First-principles data

amorphous oxide of Ga and Zn in the atomic ratio 1:1, O atom (bonded to 2 Ga and 1 Zn; 2.96 Å from the defect) at an O vacancy holding one H (charge -1; as H on metal; the missing O was bonded to 1 Ga and 3 Zn; nearest metals Ga at 1.8 Å, Zn at 2.6 Å, Zn at 2.6 Å, Zn at 2.7 Å and Ga at 2.8 Å) by r2SCAN (remark: not checked against measurements; a learned potential made the glass; metals trap two of the electrons; includes a lasting rearrangement of the glass; without the cell's charged background, about 0.2 eV higher per unit of positive charge; with the core hole its sign may differ) -> initial-state O 1s core-level shift (CLS) from the mean O binding energy in the defect-free film 0.01 eV, initial-state O 1s core-level shift (CLS) from the same atom's binding energy in the pristine structure 0.20 eV
amorphous In-Ga-Zn-O (In:Ga:Zn = 2:3:1), O atom (bonded to 2 In and 1 Ga; 2.17 Å from the defect) at an O vacancy holding two H (charge +2; as one H on metal and a hydroxyl; the missing O was bonded to 2 In and 1 Ga; nearest metals Ga at 1.8 Å, In at 2.1 Å, In at 2.5 Å, Ga at 2.9 Å and Zn at 3.1 Å) by r2SCAN (remark: not checked against measurements; a learned potential made the glass; without the cell's charged background, about 0.2 eV higher per unit of positive charge; with the core hole its sign may differ) -> initial-state O 1s core-level shift (CLS) from the mean O binding energy in the defect-free film -0.30 eV, initial-state O 1s core-level shift (CLS) from the same atom's binding energy in the pristine structure 0.13 eV